First-principles data

Formula	Space group	Functional	Energy spacing of the two uppermost valence bands [eV]
C12H18NiO4	P-1	r2SCAN+rVV10	0.27
CaAcAsTe	R3m, #160	r2SCAN+rVV10	0.00
Ba3As4O	P21/c, #14	r2SCAN+rVV10	0.00
RbIrSe2	P-3m1, #164	r2SCAN+rVV10	0.38